Calculated properties

## 4H-SiC in P63mc, Ti on Si's site next to a vacancy of C, on the hexagonal site of C and the quasi-cubic site of Si, net spin 0 μB at charge +2 and 1 μB at charge +1
r²SCAN results
remark: this method missed its lab check
(+2/+1) double donor level above the valence band: 0.49 eV
(+2/+1) double donor level below the conduction band: 2.11 eV

## CuAu-ordered GaAlAs2 in P-4m2, C on Ga's site, an ordered alloy
HSE results
remark: this method missed its lab check
(+1/0) donor level above the valence band: 1.27 eV
donor ionization energy (+1/0): 0.57 eV
acceptor ionization energy (0/-1): 1.54 eV
(0/-1) acceptor level below the conduction band: 0.30 eV

## diamond cubic Si in Fd-3m, interstitial Ge, net spin 0 μB at charge +2 and 1 μB at charge +1
r²SCAN results
remark: one charge is never the lowest (negative U); this method missed its lab check
(+2/+1) double donor level above the valence band: 0.53 eV
(+2/+1) double donor level below the conduction band: 0.24 eV

## β-gallium(III) oxide in C2/m, Pd-for-Ga substitution, charge-state-specific ground-state geometry
DD-r²SCAN results
remark: not checked against measurements
(+1/0) donor level above the valence band: 2.97 eV
pressure derivative of the (+1/0) level position above the valence-band maximum: 19 meV/GPa
d(EC − ET)/dp, +1/0 level: 26 meV/GPa

## Sb on Se's site in free-standing monolayer 2H-MoSe2
r²SCAN+rVV10 + SOC results
remark: such values missed their lab check
(+1/0) donor level above the valence band: -0.30 eV
donor ionization energy (+1/0): 1.76 eV
absolute (+1/0) transition level (vacuum level = 0): -5.78 eV
acceptor ionization energy (0/-1): 0.49 eV
(0/-1) acceptor level below the conduction band: 0.97 eV
absolute (0/-1) transition level (vacuum level = 0): -4.99 eV

## indium gallium zinc oxide (ZnInGaO4) in R3m, Ti-for-Ga substitution
r²SCAN with HSE06 band edges + a hydrogenic model with r²SCAN's band mass results
remark: less sure for a partly filled d or f shell; the host's gap may be too narrow; this method missed its lab check
(+1/0) donor level above the valence band: 3.00 eV
donor ionization energy (+1/0): 0.03 eV

## HfSiO4 in I41/amd, Ge on Hf's site, in its lowest form at each charge
HSE results
remark: not checked against measurements
(+1/0) donor level above the valence band: 0.52 eV
pressure derivative of the (+1/0) level position above the valence-band maximum: -8 meV/GPa
d(EC − ET)/dp, +1/0 level: 32 meV/GPa

## ferroelectric orthorhombic hafnia, In-for-Hf substitution
r²SCAN with HSE06 band edges + a polaron self-interaction correction results
remark: a charge may not be stable; the host's gap may be too narrow; the carriers probably lie mostly on the host's atoms; this method missed its lab check
acceptor ionization energy (0/-1): 0.82 eV
(0/-1) acceptor level below the conduction band: 5.26 eV

## adatom of H on free-standing monolayer WS2 (2H) under 2% biaxial compression
dielectric-dependent range-separated hybrid r²SCAN results
remark: such values missed their lab check
acceptor ionization energy (0/-1): 2.35 eV
(0/-1) acceptor level below the conduction band: 0.77 eV
absolute (0/-1) transition level (vacuum level = 0): -4.01 eV

## α-quartz silica in P3221, interstitial K atom, total magnetization (μB): 1 for q = 0, 0 for q = -1, metastable minimum for q = 0
r²SCAN results
remark: one charge is never the lowest (negative U); this method missed its lab check
acceptor ionization energy (0/-1): 4.64 eV
(0/-1) acceptor level below the conduction band: 1.97 eV

## InAl7N8 in Cm, Ir on Al's site, an ordered alloy, on the 4b site with 4 N neighbours at a mean 1.90 Å
DD-RSH-CAM results
remark: spin-orbit coupling matters here, and is left out; less sure for a partly filled d or f shell; a charge may not be stable
(-2/-3) triple acceptor level above the valence band: 5.19 eV
(-2/-3) triple acceptor level below the conduction band: 0.04 eV

## α-germanium telluride, Sb-for-Ge substitution
HSE06 + a hydrogenic model with r²SCAN's band mass results
remark: spin-orbit coupling matters here, and is left out; this method missed its lab check
(+1/0) donor level above the valence band: 0.73 eV
donor ionization energy (+1/0): 0.00 eV

## zinc-blende GeSi, interstitial As atom
HSE results
remark: a lower state may be missing; this method missed its lab check
(+1/0) donor level above the valence band: 0.51 eV
donor ionization energy (+1/0): 0.58 eV
acceptor ionization energy (0/-1): 0.77 eV
(0/-1) acceptor level below the conduction band: 0.32 eV

## excess La atom in a SiC:H dielectric with 42% H, averaged over cells with only the lowest-energy site of each counted
DD-PBE0 on r²SCAN geometries results
remark: not checked against measurements; the glass is a bond-switching model; charge or spin leaves the guest in some cells
(+1/0) donor level above the valence band: 2.80 eV

## adatom of Se on free-standing puckered monolayer GeSe
rev-vdW-DF2 results
remark: a carrier spreads over the cell; one charge is never the lowest in HSE06 (negative U); such values missed their lab check
acceptor ionization energy (0/-1): 0.78 eV
(0/-1) acceptor level below the conduction band: 0.41 eV
absolute (0/-1) transition level (vacuum level = 0): -3.93 eV

## rhombohedral Bi2Te3 in R-3m, As on Te's site, on the 6c site with 3 Bi + 2 Te neighbours at a mean 3.36 Å
r²SCAN+rVV10 with HSE06 band edges + a hydrogenic model with r²SCAN's band mass results
remark: spin-orbit coupling matters here, and is left out; this method missed its lab check
acceptor ionization energy (0/-1): 0.00 eV
(0/-1) acceptor level below the conduction band: 0.84 eV